InGaZnO4 in P2/m, Ag on Ga's site, Ga and Zn ordered in rows, charge +1, spin 1/2, about Cs symmetry, nucleus: In with 6 O at 2.13 to 2.23 Å, 4.86 Å from the atom with the most spin, mean of 2 alike
functional: PBEsol on HSE06 geometries
remark: the sign means little, as η is near 1
indium-115 quadrupole coupling constant eQV_zz/h: 151 MHz

bixbyite In2O3 in Ia-3, N on O's site, charge +3, spin 1, about C1 symmetry, nucleus: In with 5 O at 2.06 to 2.37 Å and 1 N at 2.32 Å, 2.32 Å from the atom with the most spin
functional: DD-PBE0 on HSE06 geometries
indium-115 quadrupole coupling constant eQV_zz/h: 481 MHz
spin-up minus spin-down electron count in the atom's Voronoi cell: 0.013 electrons